According to r2SCAN+rVV10, the NaMgF3 (101)/KLaO2 (10-14) interface has a work of separation of 1.62 J/m2, a shortest interatomic distance across the interface of 2.07 Å and a dipole-induced potential shift at the interface of 1.71 eV.

According to r2SCAN+rVV10, the SiC (110) (F-43m)/CdZnTe2 (112) [zincblende (110)] interface has a work of separation of 1.19 J/m2, a shortest interatomic distance across the interface of 2.04 Å and a dipole-induced potential shift at the interface of 0.45 eV.

At the r2SCAN+rVV10 level, the BaZnOS (010)/OsAl2 (001) interface shows a work of separation of 1.07 J/m2, a shortest interatomic distance across the interface of 2.36 Å and a dipole-induced potential shift at the interface of 0.20 eV.

According to r2SCAN+rVV10, the MoN (10-10)/LaH2 (110) interface has a work of separation of 1.93 J/m2, a shortest interatomic distance across the interface of 2.31 Å and a work function of MoN minus that of LaH2 of 2.66 eV.

At the r2SCAN+rVV10 level, Fm-3m Pd(100) on Pnma SrGd2O4(001) (remark: this method failed a lab check: work of separation) shows a work of separation of 1.56 J/m2.

According to r2SCAN+rVV10, the Pd (001)–SrSnO3 (001) interface (remark: this method failed a lab check: a work of adhesion's change between two substrates) has a work of separation of 1.71 J/m2, an adhesion energy Wad (capped at twice the metal's surface energy) of 1.71 J/m2 and a contact angle of 101 degrees.

According to r2SCAN+rVV10, the Cr (110)–Sn-terminated CaSnO3 (010) interface (remark: the interface didn't stay intact; this method failed a lab check: a work of adhesion's change between two substrates) has a work of separation of 3.28 J/m2, an adhesion energy Wad (capped at twice the metal's surface energy) of 3.28 J/m2 and a contact angle of 87 degrees.

At the r2SCAN+rVV10 level, Sn(100) on ZrC(001) (rock salt structure) shows a work of separation of 1.47 J/m2, an adhesion energy Wad (capped at twice the metal's surface energy) of 1.19 J/m2, a contact angle of 0 degrees and a vertical distance across the interface of 2.51 Å.

At the r2SCAN+rVV10 level, Cmc21 Ag5SbS4(010) on F-43m AlP(110) shows a work of separation of 1.03 J/m2, a shortest interatomic distance across the interface of 2.30 Å and a dipole-induced potential shift at the interface of 0.48 eV.

At the r2SCAN+rVV10 level, P63/mcm Ti5Si3(10-11) on Cmcm Nb2B3(010) shows a work of separation of 4.41 J/m2, a shortest interatomic distance across the interface of 2.43 Å and a work function of Ti5Si3 minus that of Nb2B3 of -0.60 eV.

According to r2SCAN+rVV10, the CoSi2 (111)/Mg (0001) interface has a work of separation of 2.02 J/m2, a shortest interatomic distance across the interface of 2.58 Å and a work function of CoSi2 minus that of Mg of 1.35 eV.

According to r2SCAN+rVV10, Cmcm HfSi2(001) on Pnma ScAlO3(001) (remark: this method failed a lab check: work of separation) has a work of separation of 1.22 J/m2.

According to r2SCAN+rVV10, the Cu2ZnSiTe4 (110)/hexagonal CdS (11-20) interface has a work of separation of 0.42 J/m2, a shortest interatomic distance across the interface of 2.18 Å and a dipole-induced potential shift at the interface of -0.20 eV.

According to r2SCAN+rVV10, C2/c SrGeO3(100) on I-42d AgAlTe2(110) has a work of separation of 0.73 J/m2, a shortest interatomic distance across the interface of 1.74 Å and a dipole-induced potential shift at the interface of -1.60 eV.

According to r2SCAN+rVV10, the Tl (0001)–corundum-type Al2O3 (01−12) interface (remark: this method failed a lab check: a work of adhesion's change between two substrates) has a work of separation of 0.52 J/m2, an adhesion energy Wad (capped at twice the metal's surface energy) of 0.52 J/m2 and a contact angle of 84 degrees.

At the r2SCAN+rVV10 level, the MnPt (110)/SrNb2O6 (010) interface (remark: this method failed a lab check: work of separation) shows a work of separation of 1.28 J/m2.

According to r2SCAN+rVV10, the PaAs2 (001)/SnF3 (100) interface (remark: this method failed a lab check: work of separation) has a work of separation of 0.45 J/m2.

According to r2SCAN+rVV10, the GaSb (100)/SrTiO3 (100) interface has a work of separation of 0.78 J/m2, a shortest interatomic distance across the interface of 2.01 Å and a dipole-induced potential shift at the interface of 0.67 eV.

According to r2SCAN+rVV10, the Cu3Au (111)–Nb2O5 (111) interface (remark: this method failed a lab check: a work of adhesion's change between two substrates) has a work of separation of 0.84 J/m2, an adhesion energy Wad (capped at twice the metal's surface energy) of 0.84 J/m2 and a contact angle of 119 degrees.

According to r2SCAN+rVV10, the TiSi (110)/YPt3 (110) interface has a work of separation of 4.24 J/m2, a shortest interatomic distance across the interface of 2.25 Å and a work function of TiSi minus that of YPt3 of -0.81 eV.

At the r2SCAN+rVV10 level, Pnma PtSi(011) on P63/mmc Tb(10-10) shows a work of separation of 3.92 J/m2, a shortest interatomic distance across the interface of 2.88 Å and a work function of PtSi minus that of Tb of 1.60 eV.

According to r2SCAN+rVV10, the rhombohedral GeTe (11-20)/BeO (11-20) interface has a work of separation of 0.26 J/m2, a shortest interatomic distance across the interface of 3.19 Å and a dipole-induced potential shift at the interface of -0.03 eV.

At the r2SCAN+rVV10 level, the Ag2O (110)/InBr (110) interface shows a work of separation of 1.16 J/m2, a shortest interatomic distance across the interface of 2.18 Å and a dipole-induced potential shift at the interface of -0.60 eV.

At the r2SCAN+rVV10 level, the Ti2GaN (0001)/ZnTiO3 (0001) interface (remark: this method failed a lab check: work of separation) shows a work of separation of 2.77 J/m2.